First-principles data

Calculations on the etch step (*Ge)2(*GeH)SiF + HF(g) → (*Ge)(*GeH)SiF2 + *GeH (HF breaking the Si-Ge back bond; Ge in place of three of the site's Si neighbours) on Si(100)-(2×1) passivated with one H per dimer atom (two per dimer) (1.18 nm² surface cell) with HSE06-D3(BJ)//r2SCAN+rVV10 (remark: r2SCAN+rVV10 missed its lab check on barriers) yield an activation barrier (from the adsorbed state) of 1.63 eV, a transition-state energy (relative to the separated reactants) of 1.31 eV and a reverse barrier of 1.84 eV. With RPBE//r2SCAN+rVV10, we obtain for the reaction O-HfBr3* + H2S → O-HfBr2(SH)* + HBr (co-reactant's ligand exchange; following O-H* + HfBr4 → O-HfBr3* + HBr; the grafted Hf is bonded to one O and one OH of the surface) on α-cristobalite SiO2(101) with 4.9 single silanols per nm² (1.63 nm² cell) (remark: r2SCAN+rVV10 missed its lab check on barriers) an activation barrier (from the adsorbed state) of 0.88 eV, a transition-state energy (relative to the separated reactants) of 0.90 eV, a reverse barrier (from the adsorbed products) of 0.27 eV and an overall barrier (largest rise from any state to a later one, desorption included) of 0.90 eV.